{"compound": "AgCrTe2", "space_group": "R-3m", "system": "(10-10) slab, 3.4 Å film", "method": "PBEsol+DMFT", "calculated band gap [eV]": 0.00}
{"compound": "ordered Zr0.5Ti0.5SeS", "space_group": "P2/m", "method": "r2SCAN+rVV10", "calculated band gap [eV]": 0.21}
{"compound": "Ta7Cr6", "space_group": "R-3m", "system": "(10-11) slab, 12.6 Å film", "method": "HSEsol", "calculated band gap [eV]": 0.00}
{"compound": "LaScRhSi2", "space_group": "I-4m2", "system": "(100) slab, 4.2 Å film", "method": "HSE06", "calculated band gap [eV]": 0.00}
{"compound": "Zr2Fe3Si", "space_group": "P6_3/mmc", "system": "(10-10) slab, 8.5 Å film", "method": "r2SCAN", "calculated band gap [eV]": 0.00}
{"compound": "Eu2RuH6", "space_group": "Fm-3m", "method": "PBEsol", "calculated band gap [eV]": 0.00}
{"compound": "V3Mo2Cr4", "space_group": "P-3m1", "method": "HSE06", "calculated band gap [eV]": 0.00}
{"compound": "RbTlS", "space_group": "C2/m", "system": "(110) slab, 16.8 Å film", "method": "HISS", "calculated band gap [eV]": 2.07}
{"compound": "InAlCl6", "space_group": "C2", "system": "sheet, 2 layers", "method": "HSE06+D3", "calculated band gap [eV]": 5.40}
{"compound": "tetragonal cerium dicarbide", "space_group": "I4/mmm", "system": "(110) slab, 7.9 Å film", "method": "HSE06", "calculated band gap [eV]": 0.00, "measured": "bulk CeC2 (CaC2 type, I4/mmm): band gap 0 eV (metallic, no gap)"}
{"compound": "La2PtCuGe4", "space_group": "Amm2", "system": "(010) slab, 6.5 Å film", "method": "HSE06", "calculated band gap [eV]": 0.00}
{"compound": "Cs2Ga2AsPO", "space_group": "Cm", "method": "OFR2", "calculated band gap [eV]": 1.23}